Simulation summary

[HISS] HfTi2SiC4 (11-20) surface in P3m1, 6.7 Å thick film: calculated band gap = 1.8 eV
[PET-OMat-S+D3(BJ) (machine-learned potential)] Ga3AlB4N8 in Pm: ΔHf = -0.6 eV atom⁻¹
[DFT-PBEsol] La4FeCo3Sn4N4 in I-42m: ΔHf = -0.6 eV atom⁻¹
[DFT-HSE06] Nb4Mo5 in P-3m1, neutral molybdenum vacancy (next to 1 Mo and 7 Nb), Nb-rich case, periodic cell with 36 atoms (remark: doubtful: it includes the strain energy of another functional's geometry): energy of formation = 3.3 eV